| Compound | Space group | Functional | Result |
|---|---|---|---|
| AuBF5 | P4/n, #85 | DFT (r2SCAN) | d_NN(B–F) 1.40 Å; d_NN(Au–F) 2.04 Å |
| MnFr2Cl4 | I4/mmm, #139 | r2SCAN+U+rVV10 | mean Fr Bader volume 41.9 Å³; mean Mn Bader volume 11.4 Å³; mean Cl Bader volume 31.4 Å³ |
| Ba2Mg4GaGe3 | P-4m2 | DFT (r2SCAN) | reflectance at a wavelength of 450 nm 47 %; reflectance at a wavelength of 550 nm 40 %; reflectance at a wavelength of 633 nm 36 %; reflectance at a wavelength of 650 nm 36 % |
| CuBaF6 | R-3m, #166 | DFT (r2SCAN) | volume-normalized absorption cross section of a small nanosphere in water (400–700 nm) 14 μm²/μm³; volume-normalized absorption cross section of a small nanosphere in water (700–1350 nm) 5.3 μm²/μm³ |